Computed values

We ran PBE linear response, mean field on NiCo3 in P6_3/mmc (transition: Curie) and found that its mean-field Curie temperature from linear-response theory is 1993 K.
When Tl3GeTe3 in R-3 is calculated with r²SCAN+rVV10, the G-modulus is 8 GPa and the elastic modulus (E) is 22 GPa.
We ran r²SCAN+U on Ba2VWO6 in P4/mmm and found that its mean atomic volume is 13 Å3/atom.
When MnBa3Ge in P4/nmm is calculated with r2SCAN, the magnetic moment is 0.2 Bohr magnetons per atom.
When LiMn2O3(OH)3 in Cm is calculated with r2SCAN, the magnetic moment is 0.0 Bohr magnetons per atom.
We ran HSE06 on ScCmO3 in Pnma and found that its calculated smallest direct gap is 5.80 eV.
We ran r2SCAN on Ni9Y2La in R-3m and found that its calculated electronic band gap is 0.0 eV.
We ran r2SCAN on FeNiO3 in R3 and found that its mean atomic volume is 9 Å3/atom.